compound; case; functional; remark; ΔE_seg (bulk Mo substitutional reference, negative = exothermic segregation) [eV]
Zr at the bcc Mo Σ9 (114)[1-10] symmetric tilt GB; one Mo atom replaced by solute per 0.84 nm² of GB, 1.9 Å from the boundary plane; r²SCAN; this method missed its lab check; -0.15